Simulation summary

VSCl in No. 109
functional: r2SCAN
crystallographic density Dx: 3.26 g/cm³
formation energy ΔEcp relative to the most competing phases: 47 meV/atom
cohesive energy: 4.34 eV/atom